Simulation summary

- CeEuAl2O6 (#225): PBE D_calc 6.87 g/cc, decomposition energy ΔEd (compound minus competing phases) 33 meV/atom, cohesive energy 6.29 eV per atom, Fermi-level density of states 1.16 per eV per atom
- orthorhombic YFeO3 (#62): a study of an altermagnet's splitting in HSE06 (with r2SCAN+U's k-mesh correction) (remark: from a coarse k-mesh) HSE06-calculated average altermagnetic (AM) splitting of opposite-spin bands 0.017 eV
- ThIr3Si2 (#191): r²SCAN volume per atom 16.6 Å³/atom
- K2ZnSiO4 (I-4): r2SCANh computed Eg^dir 5.54 eV, D_calc 3.42 g/cc, decomposition energy ΔEd (compound minus competing phases) -26 meV/atom
- Li2MgO2 (P21/c): r²SCAN volume per atom 9.3 Å³/atom
- Cs12Fe2Mo3O18 (#8): r2SCAN+U magnetization M 0.00 μ_B/atom
- K2Na5O2I3 (#139): r²SCAN magnetization M 0.00 μ_B/atom
- Cs2CrVCl6 (#132): r2SCAN+U largest atomic magnetic moment 3.51 μB, spontaneous magnetization 0.04 T, energy gain of the FM state over the most stable alternative spin configuration -4 meV per magnetic atom
- gamma-MnO2 (C2/m): derived from the filling of voids (a learned potential's choice of filling) Li insertion capacity 100 mAh/g
- RbTlBr4 (I41/a): r2SCAN+rVV10 elastic shear modulus 5 GPa, Young's modulus of elasticity 12 GPa
- GeSi2O6 (C2): PBE D_calc 3.04 g/cc, decomposition energy ΔEd (compound minus competing phases) 20 meV/atom, cohesive energy 5.88 eV per atom
- NiCrO4 (#63): r²SCAN magnetization M 0.00 μ_B/atom